[DFT-PBEsol] Sn3CuPd2 (space group R-3c): bulk modulus = 113 GPa
[HSE06+D3] H3PO4 (space group Cm), 2 GPa: lattice constant a = 5.607 Å, lattice constant b = 6.267 Å, lattice constant c = 4.475 Å, density = 2.372 g/cm³, mean distance to the nearest neighbour = 1.105 Å, shortest distance from H to its first shell of neighbours = 0.972 Å; vs observed: H3PO4 (P21/c) at ambient pressure: density 2 g/cm³ (flotation)
[HSE06+D3] C2H3P (space group Cmc2_1) (remark: doubtful): mean electron effective mass = 1.48 m_e
[DFT (r2SCAN)] Zr4ZnC2Bi (space group P-6m2), -1% biaxial strain in the (10-10) plane: lattice constant c = 14.24 Å, density = 7.777 g/cm³, mean distance to the nearest neighbour = 2.487 Å, shortest distance from Bi to its first shell of neighbours = 3.116 Å, longest distance from Bi to its first shell of neighbours = 3.404 Å, strain normal to the (10-10) plane = 0.771 %
[hybrid DFT (HSE06)] MnFeCo3PtNi2 (space group P2/m), +3.6% (001) biaxial strain, out-of-plane dimension fixed: net magnetic moment = 1.9 μB/atom
[DFT (LDA)] AgCuBi (space group I4/mmm), on the lattice of AgCuSn: density of states within about 0.2 eV of the Fermi level = 0.383 states/eV per atom
[DFT (LDA)] SnS2, free-standing 2D crystal, biaxial in-plane strain ε = -1.2% (remark: without LO-TO splitting): highest zone-center phonon frequency = 369 cm-1
[SOGGA] PtNi6Au (space group P4/mmm) (remark: doubtful: it includes the strain energy of another functional's geometry): formation energy = 0.0 eV/atom